With LDA, we obtain for HfSnNbSe6 in P3m1 a density of states within about 0.2 eV of the Fermi level of 0.310 states/eV per atom.
With LDA, we obtain for cubic AgTe$_{3}$ in Im$\bar{3}$m (-0.75% [111] uniaxial strain) (remark: doubtful) a density of states within about 0.2 eV of the Fermi level of 0.383 states/eV per atom and a mean Fermi velocity of 8.463 10⁵ m/s.
Calculations on orthorhombic ordered Zr$_{0.5}$Ti$_{0.5}$Si$_{2}$ in F222 with optB86b-vdW yield a density of states within about 0.2 eV of the Fermi level of 0.358 states/eV per atom.
With PBE+D3(BJ), we obtain for trigonal YMoSe$_{3}$ in P3m1 a density of states within about 0.2 eV of the Fermi level of 0.484 states/eV per atom, a spin polarisation near the Fermi level of 1.12 % and a largest spin moment on one atom of 1.070 μB.
With PBE+SOC, we obtain for orthorhombic ordered PdGe$_{0.5}$Si$_{0.5}$ in Pmc2$_{1}$ (+3.6% [001]/[100] shear strain) a density of states within about 0.2 eV of the Fermi level of 0.283 states/eV per atom.
Calculations on tetragonal TaNiSi$_{2}$ in I4/mmm (at 7.5 gigapascals) with LDA yield a density of states within about 0.2 eV of the Fermi level of 0.715 states/eV per atom and a mean Fermi velocity of 3.108 10⁵ m/s.
With PBEsol, we obtain for tetragonal ordered Hg$_{0.5}$Zn$_{0.5}$S$_{0.5}$Se$_{0.5}$ in P4/mmm a density of states within about 0.2 eV of the Fermi level of 0.290 states/eV per atom and a mean Fermi velocity of 6.633 10⁵ m/s.
With r²SCAN, we obtain for rhombohedral RuCoSi$_{4}$ in R$\bar{3}$m (at 5 gigapascals) (remark: doubtful: the average over energy may be far from the value at the Fermi level itself, and can even change the other way) a density of states within about 0.2 eV of the Fermi level of 0.278 states/eV per atom.
With PBE, we obtain for Ga2NAs in P3m1 (+0.5% biaxial strain in the (10-10) plane) a density of states within about 0.2 eV of the Fermi level of 0.147 states/eV per atom, an energy relative to the unstrained cell of 0.442 meV/atom and a mean in-plane stress, positive in tension of 0.816 GPa.
With r²SCAN, we obtain for tetragonal HgSnSeTe in P4/mmm (lattice fixed to that of PbSnSeTe) a density of states within about 0.2 eV of the Fermi level of 0.326 states/eV per atom and a mean Fermi velocity of 6.520 10⁵ m/s.
Calculations on hexagonal PbSiN$_{2}$ in P$\bar{6}$m2 with rev-vdW-DF2 yield a density of states within about 0.2 eV of the Fermi level of 0.603 states/eV per atom and a mean Fermi velocity of 4.383 10⁵ m/s.
Calculations on 4H-Au in P63/mmc with PW91 yield a density of states within about 0.2 eV of the Fermi level of 0.289 states/eV per atom.
With r²SCAN, we obtain for orthorhombic LiGe$_{2}$C$_{4}$ in Amm2 a density of states within about 0.2 eV of the Fermi level of 0.288 states/eV per atom.
Calculations on tetragonal TaCoNiAl in P4mm with LDA yield a density of states within about 0.2 eV of the Fermi level of 0.672 states/eV per atom and a mean Fermi velocity of 3.536 10⁵ m/s.
With PBE, we obtain for β-MoGe$_{2}$ in I4/mmm a density of states within about 0.2 eV of the Fermi level of 0.255 states/eV per atom and a mean Fermi velocity of 3.863 10⁵ m/s.
Calculations on trigonal CoVAsP in P3m1 (at 1.5 gigapascals) with r²SCAN yield a density of states within about 0.2 eV of the Fermi level of 0.674 states/eV per atom and a mean Fermi velocity of 3.081 10⁵ m/s.
With PBEsol, we obtain for orthorhombic Ni$_{3}$Ag$_{3}$GaBi in Pmm2 (at 5 gigapascals) a density of states within about 0.2 eV of the Fermi level of 0.549 states/eV per atom.
With PBE, we obtain for ZrMoN2 in P-3m1 (+2% uniaxial strain along [0001]) a density of states within about 0.2 eV of the Fermi level of 0.291 states/eV per atom.
With PBE, we obtain for cubic SrCaNbTiO$_{6}$ in F$\bar{4}$3m a density of states within about 0.2 eV of the Fermi level of 0.210 states/eV per atom.
Calculations on hcp Tc in P6$_{3}$/mmc with AM05 yield a density of states within about 0.2 eV of the Fermi level of 1.008 states/eV per atom, a mean Fermi velocity of 5.361 10⁵ m/s, a Drude plasma energy (mean over directions) of 8.389 eV, a Drude plasma energy (in the basal plane) of 7.801 eV, a Drude plasma energy (along c) of 9.457 eV and a resistivity times mean free path, ρλ (mean over directions) of 4.759 10⁻¹⁶ Ω m².
Calculations on trigonal MoGeC$_{2}$ in P3m1 (+4.5% [0001] uniaxial strain) with r²SCAN yield a density of states within about 0.2 eV of the Fermi level of 0.423 states/eV per atom.
With r²SCAN, we obtain for rhombohedral CuBiS$_{3}$ in R$\bar{3}$c (at 6 gigapascals) (remark: doubtful) a density of states within about 0.2 eV of the Fermi level of 0.327 states/eV per atom.
With PBEsol+SOC, we obtain for orthorhombic CuPAsI in Pmm2 a density of states within about 0.2 eV of the Fermi level of 0.377 states/eV per atom and a mean Fermi velocity of 7.022 10⁵ m/s.
Calculations on HfZrTiN3 in P3m1 with r²SCAN yield a density of states within about 0.2 eV of the Fermi level of 0.327 states/eV per atom.